Simulation summary

| crystal | symmetry | case | functional | cell volume per atom [Å^3/atom] |
|---|---|---|---|---|
| BaSr2Sn3O9 | P-3m1 | - | MACE-MPA-0 (machine-learned potential) | 14 |
| monoclinic HfZr₂TiO₈ (hafnium zirconium titanium oxide) | Cm, #8 | at 8 GPa | PET-MAD-S 1.6 (machine-learned potential) | 13 |
| rhombohedral RuCo₃Si₄ (ruthenium cobalt silicide) | R3, #146 | - | DFT (PBE) | 12 |
| Ta6GeSi | Pm-3 | +2% biaxial strain in the (001) plane | DFT (PBEsol) | 17 |
| rhombohedral Cs₂CdSeSO₆ | R3m, #160 | at 4.5 GPa | DFT-LDA | 16 |
| monoclinic In₆P₄SbAs | Cm, #8 | - | DFT (PBEsol) | 27 |
| rhombohedral IrCo₃Si₄ (iridium cobalt silicide) | R3, #146 | - | DFT (r2SCAN) | 11 |
| tetragonal Li₂TaVO₆ (lithium tantalum vanadium oxide) | P4/m, #83 | - | DFT (PBE) | 11 |
| monoclinic Sr₂Cr₂Ti₄O₁₃ (strontium chromium titanium oxide) | C2/m, #12 | - | PBE+U | 13 |
| orthorhombic ZrTiGe₂ (zirconium titanium germanide) | Pmn2₁, #31 | - | vdW-DF-C09 | 17 |
| β-Ge3N4 | P63/m | - | DFT (PBE) | 13 |
| monoclinic Al₇InN₄P₄ | Cm, #8 | - | DFT (PBE) | 16 |